Calculated properties

Task: estimate the PBE0-D3(BJ) result for the gas-phase reaction Mo2O4Br4 → 2 MoO2Br2 (remark: not checked against measurements).
Answer: ΔH_298 of dissociation 25.1 kJ mol⁻¹ and entropy change of the reaction at 298 K and 1 bar 174 J/(mol K)

Task: estimate the r²SCAN + dilute-defect thermodynamics with r²SCAN vibrations result for interstitial Al in Al8Mo3 (C2/m) (in an open site, not as a dumbbell, lowest such form found, cell with β = 101°) (remark: not checked against measurements; uses lower magnetic states in which it wasn't relaxed).
Answer: log10 of the equilibrium defect site fraction (per lattice site) at 400 °C, on-stoichiometry -27.6, log₁₀ of the thermal-equilibrium defect concentration per lattice site at 400 °C for an 0.2 at.% Al excess -24.4 and log₁₀ of the thermal-equilibrium defect concentration per lattice site at 400 °C for an 0.2 at.% Mo excess -30.5

Q: What does r²SCAN+rVV10 give for AlMe3 adsorbed on bare rutile SnO2(110) (intact molecule, surface coverage 0.78 nm^-2) (remark: not checked against measurements; the gap nearly closes, so it's sensitive to the cell and method; depends on the slab's thickness; at best metastable, as a reacted form is lower in r2SCAN+rVV10)?
A: The adsorption energy referenced to half a gas-phase Al2Me6 dimer is -1.30 eV.

Q: What does ωB97M-V//r²SCAN+rVV10 give for the reaction Hf(tfac)4* + 4 H* (on O) → Hf vacancy holding 4 H + Hf(tfac)4(g) (tfac = trifluoroacetylacetonate) at a top Hf atom (originally bonded to 6 O) on clean monoclinic HfO₂(1̄11) surface (surface unit cell of 1.31 nm²) (remark: not checked against measurements; a state may be metastable; crowded by its periodic images)?
A: The ΔE_des of the etch product is 4.96 eV.

Q: What does RPBE//r²SCAN+rVV10 give for the reaction H2S(g) → S(surface) + H2(g) on S-adsorbed Cu(111) (θ = 4.6 S/nm², initially adsorbate-free surface) (surface unit cell of 0.66 nm²) (remark: r2SCAN+rVV10 missed its lab check)?
A: The average reaction energy from zero to this coverage is -0.71 eV.

Task: estimate the DFT (r2SCAN) result for a freestanding 1.14-nm-thick (110)-oriented thin film of cubic NiSi₂ (nickel disilicide) (Fm3̄m) (thickness 6 ML, temperature 300 K, current direction [001]) (remark: not checked against measurements).
Answer: G_ball/W 7.33 G₀/nm, ballistic Landauer conductance per cross-sectional area G/A 0.498 ×10¹⁵ S/m², bulk-normalized ballistic conductance per area 0.953 and CRTA conductivity divided by the bulk value at identical τ 0.852

Task: estimate the LAK on r²SCAN geometries result for a Zn atom (bonded to 4 O; 3.30 Å from the defect) at interstitial H (charge -1; as H on metal; nearest metals Ga at 1.6 Å, Ga at 2.2 Å, Ga at 3.0 Å, Zn at 3.1 Å and Zn at 3.3 Å) in amorphous GaZnO_x (Ga/Zn = 1/1) (remark: such values missed their lab check; a learned potential made the glass; usually not the lowest form at this charge; the sign means little, as η is near 1).
Answer: ⁶⁷Zn quadrupolar coupling constant C_Q 19.5 MHz

Task: estimate the harmonic transition-state theory on rev-vdW-DF2 result for the reaction CH3C(CH2)O* → CH3C(CH)O* + H* on Mo(110) (remark: this method missed its lab check on barriers).
Answer: log10(k1/s⁻¹), forward step, T = 200 °C 9.6, log10(k1/s⁻¹), forward step, T = 300 °C 10.2, log10(k1/s⁻¹), forward step, T = 400 °C 10.7 and log₁₀(k_−1/s⁻¹), reverse step, per site with θ = 1 for each reacting adsorbate, T = 300 °C 5.3

Q: What does PBE0-D3(BJ) give for the gas-phase reaction [Al(OH)3]2 → 2 Al(OH)3 (remark: not checked against measurements)?
A: The dissociation enthalpy (T = 298 K) is 240.4 kJ mol⁻¹ and the ΔrS(298 K, 1 bar) is 163 J/(mol K).

Q: What does RPBE give for nickel impurity at the (112̄1)[11̄00] symmetric tilt boundary in hexagonal close-packed ruthenium (solute coverage of one atom per 0.84 nm²) (remark: only its sign in r2SCAN was checked against measurements)?
A: The Rice-Wang ΔW_sep per solute, most favorable free-surface site on either side of the fracture (< 0 embrittling) is -0.48 eV.

Q: What does DFT (r2SCAN) give for a Ga atom (bonded to 4 O; 3.67 Å from the defect) at interstitial H (charge -1; as H on metal; nearest metals Zn at 1.7 Å, Zn at 1.8 Å, Ga at 3.0 Å, Ga at 3.0 Å and Zn at 3.2 Å) in amorphous InGaZnO4 (remark: not checked against measurements; a learned potential made the glass; usually not the lowest form at this charge; without the cell's charged background, about 0.2 eV higher per unit of positive charge; with the core hole its sign may differ)?
A: The ΔEB(Ga 1s, initial state) with respect to the pristine-film Ga average is 0.06 eV and the defect-induced initial-state shift in the Ga 1s binding energy of the same atom is -0.01 eV.

Task: estimate the DFT (r2SCAN) result for the Si_Zn-Na_Zn complex in ZnO (zinc monoxide) (in the q = +1 charge state) (remark: such values missed their lab check, which had only other elements).
Answer: Zn 2p binding energy shift relative to defect-free bulk in the initial-state approximation (single atom 2.8 Å from the defect centre) 0.69 eV, zinc 2p initial-state core-level shift (CLS) in binding energy with respect to the pristine crystal, for the one atom with the lower value among 2 inequivalent types 3.6 Å from the center of the defect 0.12 eV, Zn 2p BE shift vs. defect-free bulk in the initial-state approximation (single atom 3.6 Å from the defect centre, higher-valued of 2 environments at this distance) 0.77 eV, zinc 2p initial-state core-level shift (CLS) in binding energy with respect to the pristine crystal, for the one atom with the lower value among 2 inequivalent types 4.3 Å from the center of the defect 0.07 eV and mean Zn 2p BE shift vs. defect-free bulk in the initial-state approximation (4 atoms 4.3 Å from the defect centre, higher-valued of 2 groups at this distance) 0.78 eV